| compound | symmetry | method | average volume per atom [Å^3/atom] |
|---|---|---|---|
| Rh₆RuMg₄P₆ | #229 | PBEsol | 13.9 |